Computed values

When a neutral Nb-on-Ti antisite in Ti4Nb4Zn in I4/mmm (27-atom cell, from the pure elements) is calculated with r2SCAN+D3(BJ), the formation enthalpy is -0.04 eV.
We ran PET-OMAD-S (machine-learned potential) on a neutral native Te interstitial (Te(i)) in Zr4InTe8 in R-3m (26-site supercell, all Δμ = 0 relative to the elemental phases) and found that its formation enthalpy is 1.07 eV.
When a neutral C vacancy in Zr3C2Sn in P63/mmc (36-atom cell, from the pure elements) is calculated with r2SCAN+SOC (remark: doubtful: it includes the strain energy of another functional's geometry), the formation enthalpy is 3.02 eV.
We ran r²SCAN on a neutral vanadium vacancy defect (Va(V)) in V3Mo5 in Im-3m (32-atom supercell, Mo-rich conditions) and found that its formation enthalpy is 3.66 eV.